Computed values

chromium tungsten nitride (CrWN2) in R3m, (11-20) slab, 8.5 Å film
functional: HISS
remark: not the ground state
magnetic moment: 0.83 μB per atom